DFT results

Calculations on Hf3Se2S [P-62m] with r2SCAN+rVV10 yield a calculated VBM–CBM gap of 0.00 eV. With DFT (r2SCAN), we obtain for LuScO$_3$ [#148] an incompressibility of 176 GPa. With DFT (r2SCAN), we obtain for CaAl$_4$As$_4$ [#164] a r2SCAN full-QHA average linear CTE at room temperature of 7.5 ×10⁻⁶ K⁻¹ and a r²SCAN fraction of the positive part of CTE(300 K) compensated by modes with γ$_i$ < 0 of 8 %. Calculations on MgSi$_2$C$_2$ [#187] with HSE06 with spin-orbit coupling where it matters, averaged at 300 K, over all directions yield an avg. m$_h$* at the HSE06 level of 0.39 mₑ. Calculations on NaYCu$_2$O$_4$ [#139] with HSE06 with spin-orbit coupling where it matters, averaged at 300 K (remark: without spin-orbit coupling) yield an avg. m$_h$* at the HSE06 level of 0.64 mₑ. With r2SCAN+rVV10, we obtain for ZnGa$_2$SnP$_4$ [#82] (temperature: 300) a c-axis phonon thermal conductivity κ$_{ph}$ at room temperature (Boltzmann transport equation, r²SCAN meta-GGA) of 47.59 W m⁻¹ K⁻¹. With r2SCAN+rVV10, we obtain for the Ca$_4$Zn$_2$Te$_3$(11$\bar{2}$8) surface [#164] an E$_{surf}$ of 0.69 J m-2. Calculations on Ca$_5$Ga$_6$O$_{14}$ [#36] with DFT (r2SCAN) yield an enthalpy of formation of -2.59 eV/atom. Calculations on the AgAlGeSe$_4$(1 0 0) surface [#82] with r2SCAN+rVV10 yield an E$_{surf}$ of 0.73 J m-2. Calculations on ordered Na$_{0.5}$Li$_{0.5}$C$_6$ [#191] (spin-orbit: if heavy) with anisotropic Eliashberg theory in r2SCAN yield an anisotropic Eliashberg T$_c$ (r2SCAN, with any spin-orbit correction) of 1.1 K. With DFT (r2SCAN), we obtain for Ti$_6$Nb$_2$CN$_7$ [#166] a density of 6.12 g/cm^3, an energy above the lowest-energy combination of other phases of 35 meV/atom, a cohesive energy E$_c$ of 6.80 eV/atom and a DOS at E$_F$ of 0.41 per eV per atom. With r2SCAN+rVV10, we obtain for BeTe [#136] a density of 4.83 g/cm^3, an energy above the lowest-energy combination of other phases of 77 meV/atom and a cohesive energy E$_c$ of 3.58 eV/atom. Experimentally, BeTe (F-43m) has a cohesive energy of 661 kJ/mol, or 3.43 eV per atom (heats of formation). Experimentally, BeTe (zincblende, F-43m) has a density of 5.09 g/cm³ (calculated (X-ray) density).